Within r²SCAN, orthorhombic Tc$_2$Si in Pnma, No. 62 (spin-orbit: if heavy) is found to have an ω$_{log}$ of 15.4 meV, a clean-limit London penetration depth (r2SCAN, with any spin-orbit correction) of 78 nm, a coherence length ξ of the defect-free superconductor from r2SCAN, with any correction for spin-orbit interaction of 29 nm, a r2SCAN pairing gap variation over the Fermi surface, with spin-orbit correction if any of 28 % and a λ⟨ω²⟩ (r2SCAN, with any SOC correction) of 339 meV².
Within GGA-PBEsol, orthorhombic Ho$_2$NiSi in Amm2, No. 38 is found to have an ω$_{log}$ of 11.4 meV, a defect-free London length λ$_L$ of 93 nm, a clean-limit coherence length of 1213 nm and a λ × mean-squared phonon energy of 106 meV².
orthorhombic WCoB in Pnma, No. 62 was studied in GGA-PBEsol, where its ω$_{log}$ equals 28.6 meV and its λ × mean-squared phonon energy equals 156 meV².
Within GGA-PBEsol, rock-salt PaAs is found to have an ω$_{log}$ of 11.3 meV and a λ × mean-squared phonon energy of 15 meV².
Within GGA-PBEsol, trigonal Ca$_2$ZrN$_2$ in P-3m1, No. 164 is found to have an ω$_{log}$ of 34.1 meV and a λ × mean-squared phonon energy of 384 meV².
Within GGA-PBEsol, orthorhombic MoCoB$_2$ in Pnma, No. 62 is found to have an ω$_{log}$ of 25.9 meV, a defect-free London length λ$_L$ of 79 nm, a clean-limit coherence length of 52 nm, a relative width of the superconducting gap distribution on the Fermi surface of 31 % and a λ × mean-squared phonon energy of 758 meV².
AlB2-type ScB2 in P6/mmm was studied in GGA-PBEsol, where its ω$_{log}$ equals 54.5 meV and its λ × mean-squared phonon energy equals 1128 meV².
tetragonal Sc$_2$Ni$_2$Zn in P4/m, No. 83 (spin-orbit: if heavy) was studied in r²SCAN, where its ω$_{log}$ equals 13.5 meV, its clean-limit London penetration depth (r2SCAN, with any spin-orbit correction) equals 62 nm, its coherence length ξ of the defect-free superconductor from r2SCAN, with any correction for spin-orbit interaction equals 251 nm, its r2SCAN pairing gap variation over the Fermi surface, with spin-orbit correction if any equals 33 % and its λ⟨ω²⟩ (r2SCAN, with any SOC correction) equals 151 meV².
LaAgIn5 in P4/mmm was studied in GGA-PBEsol, where its ω$_{log}$ equals 8.1 meV, its defect-free London length λ$_L$ equals 45 nm, its clean-limit coherence length equals 1147 nm and its λ × mean-squared phonon energy equals 51 meV².
orthorhombic BaPd$_3$Ge in Imma, No. 74 was studied in GGA-PBEsol, where its ω$_{log}$ equals 9.9 meV and its λ × mean-squared phonon energy equals 61 meV².
Within GGA-PBEsol, Th2AsTe in R-3m is found to have an ω$_{log}$ of 8.9 meV and a λ × mean-squared phonon energy of 46 meV².
Within GGA-PBEsol, Ti2V3C5 in C2/m is found to have an ω$_{log}$ of 35.8 meV, a defect-free London length λ$_L$ of 57 nm, a clean-limit coherence length of 49 nm, a relative width of the superconducting gap distribution on the Fermi surface of 51 % and a λ × mean-squared phonon energy of 1318 meV².